First-principles data

Calculations on intermetallic RuIr2AgCu4 in R-3m with SevenNet-0 (machine-learned potential) yield a volume per atom of 13.5 Å³ per atom.
With BEEF-vdW, we obtain for intermetallic WPd3 in P4/mmm a density of states N(E) averaged over approximately EF ± 0.2 eV of 0.791 states/eV per atom and an average vF of 4.572 10⁵ m/s.
With DFT-PBEsol, we obtain for Sc5PSe4 in I4/m (at 8 GPa) a density of states N(E) averaged over approximately EF ± 0.2 eV of 0.465 states/eV per atom.
With SevenNet-0 (machine-learned potential), we obtain for Cr3Te4 in R-3 an E_f of -0.16 eV per atom.
Calculations on Co4AuSn5 in P4/mmm (on the lattice of Co4AuGa5) with DFT (r2SCAN) yield a net magnetization of 0.14 μ_B/atom.
With DFT-PBEsol, we obtain for the sodium aluminum sulfide NaAlS2 in R3m a CBM effective mass of 0.45 m_e.
Calculations on the titanium platinum germanide TiPtGe in P21/m with DFT (r2SCAN) yield a density of states N(E) averaged over approximately EF ± 0.2 eV of 0.652 states/eV per atom, a modulus of rigidity (Hill average) of 52.74 GPa, an E_VRH of 142.6 GPa, a polycrystalline Poisson's ratio ν (Hill average) of 0.351, a speed of sound (longitudinal, polycrystalline) of 4.527 km/s and a S-wave velocity of the polycrystalline material of 2.167 km/s.
Calculations on CsLiTeBr4Cl2 in C2 (at 2 GPa) with DFT (r2SCAN) yield a CBM effective mass of 1.14 m_e.